Computed values

| Formula | Theory | Nearest-neighbour H_ads–Al_surf distance [Å] |
|---|---|---|
| H adatom on Al-terminated NiAl(100) | rev-vdW-DF2 | 1.60 |